Computed values

Formula, Space group, System, Theory, Remark, Result
intermetallic La3Cu, Pnma, (001)-plane biaxial strain: -0.75%, DFT (r2SCAN), -, "density of states within about 0.4 eV of the Fermi level 1.163 states/eV per atom; energy relative to the unstrained cell 0.695 meV/atom; mean in-plane stress, positive in tension -0.395 GPa"
Nb5B6, Cmmm, -, DFT (r2SCAN), -, density of states within about 0.4 eV of the Fermi level 0.272 states/eV per atom
intermetallic Ca2LaIn9, P4/mmm, -, DFT (r2SCAN), -, density of states within about 0.4 eV of the Fermi level 0.471 states/eV per atom
Zr4ZnCdN, P-1, on the lattice of Zr4ZnCdO, SOGGA, -, density of states within about 0.4 eV of the Fermi level 0.779 states/eV per atom
Ba3VN3 (barium vanadium nitride), Cmcm, in the Sr3VN3 lattice, DFT (PBEsol), -, density of states within about 0.4 eV of the Fermi level 0.237 states/eV per atom
ReB2, P63/mmc, -, hybrid DFT (HSE06), -, density of states within about 0.4 eV of the Fermi level 0.306 states/eV per atom
GdSn3, P4/mmm, "-1.5% uniaxial strain along [110], other dimensions held", PBEsol+U+SOC, -, "density of states within about 0.4 eV of the Fermi level 0.473 states/eV per atom; largest spin moment on one atom 6.904 μB; largest orbital moment on one atom, in size 0.004 μB"
intermetallic CoAu2SnIn, P3m1, treated as non-magnetic, DFT (PBEsol), -, density of states within about 0.4 eV of the Fermi level 0.769 states/eV per atom; energy relative to the ferromagnetic start 9.94 meV per Co atom
Cl5CsFTcTl, P42mc, -, SCAN+rVV10, -, density of states within about 0.4 eV of the Fermi level 0.873 states/eV per atom
Al2W2O7 (aluminum tungsten oxide), C2/m, at 5 GPa, r2SCAN+SOC, -, density of states within about 0.4 eV of the Fermi level 0.225 states/eV per atom
CaAgCl4 (calcium silver chloride), I4/mcm, -, DFT (PBEsol), -, density of states within about 0.4 eV of the Fermi level 0.351 states/eV per atom
ScTiCu2Si2, P21/m, -, DFT (r2SCAN), -, density of states within about 0.4 eV of the Fermi level 0.485 states/eV per atom
HfTiSn2Se8 (hafnium titanium tin selenide), P-1, -, DFT (r2SCAN), "doubtful: the average over energy may be far from the value at the Fermi level itself, and can even change the other way", density of states within about 0.4 eV of the Fermi level 0.264 states/eV per atom
Sc5GaP6 (scandium gallium phosphide), P4/mmm, -, DFT (r2SCAN), -, density of states within about 0.4 eV of the Fermi level 0.193 states/eV per atom
PbNb6S16 (lead niobium sulfide), Amm2, at 4 GPa, r2SCAN+SOC, -, density of states within about 0.4 eV of the Fermi level 0.247 states/eV per atom
C2CrN2Nb3, P3m1, ferromagnetic (10-10) planes stacked antiferromagnetically, v2-sregTM, -, density of states within about 0.4 eV of the Fermi level 0.453 states/eV per atom; largest spin moment on one atom 1.572 μB